InGaAl2Sb4 (#82) | LDA | calculated lowest direct band-gap energy E_dir: 0.458 eV
V2NiSi2 (#71) | SevenNet-0 (machine-learned potential) | cell volume per atom: 12.7 Å³/atom
LuIrSi3 (#107) | HSE06 | DOS within ~0.2 eV of E_F: 0.193 states/eV per atom | G_VRH: 65.96 GPa | polycrystalline Young's modulus (Hill): 172.1 GPa | elastic stiffness coefficient c11: 233.0 GPa | elastic stiffness coefficient c12: 76.81 GPa | elastic stiffness coefficient c13: 110.4 GPa
RaPdBr6 (#166) | PBEsol | wavenumber of the lowest-lying optical phonon at the Brillouin zone centre (negative if imaginary): -30.34 cm-1
ScTaP (#129) | MS-PBEl | ΔH_f: -0.91 eV per atom
Ca2AuCu3 (#8), at the lattice parameters of Ca2AuZn3 | r²SCAN | DOS within ~0.2 eV of E_F: 0.377 states/eV per atom | Drude ħω_p (rms average over x, y and z): 4.877 eV | ⟨ρλ⟩ (orientational average): 15.56 10⁻¹⁶ Ω m²
Y2IrPdC (P4/mmm) | HSE06 | DOS within ~0.2 eV of E_F: 0.348 states/eV per atom | G_VRH: 62.41 GPa | polycrystalline Young's modulus (Hill): 161.2 GPa | elastic stiffness coefficient c11: 212.0 GPa | elastic stiffness coefficient c12: 49.39 GPa | elastic stiffness coefficient c13: 52.53 GPa
Rb2CsIrCl6 (I4/m) | PET-MAD-S 1.6 (machine-learned potential) | cell volume per atom: 32.4 Å³/atom
In4NSb3 (#156) | HSE06 | DOS within ~0.2 eV of E_F: 0.126 states/eV per atom
Ti2Si (#129) | PBEsol | basal-plane resistivity due to electron-phonon scattering at 300 K: 38.12 μΩ·cm | phonon-limited resistivity along the c axis at 300 K: 60.79 μΩ·cm | λ_ep: 0.488 | electron mean free path λ (300 K): 3.457 nm
PdNi2Ga (#123) | revTPSS | DOS within ~0.2 eV of E_F: 0.750 states/eV per atom | mean carrier speed at the Fermi energy: 2.821 10⁵ m/s | spin polarization near E_F: -57.75 % | highest spin moment of any atom: 0.394 μB
Sr6S5Se (#12) | r²SCAN+D3(BJ)-ATM | ΔH_f: -2.53 eV per atom
Cd2Al2SiGeN6 (#1) | PBEsol | orientationally averaged electronic relative permittivity ε_r,∞: 5.624 | directionally averaged long-wavelength refractive index: 2.372
BaRuCuGe2 (#119) | r²SCAN | room-temperature resistivity: 38.3 μΩ·cm
KNaCdSnS4 (I-4) | SCAN+rVV10 | ΔH_f: -1.01 eV per atom
Ti3AuN (Pm-3m), +3% biaxial strain in the (001) plane, other dimensions held | LDA | DOS within ~0.2 eV of E_F: 1.143 states/eV per atom | highest spin moment of any atom: 0.000 μB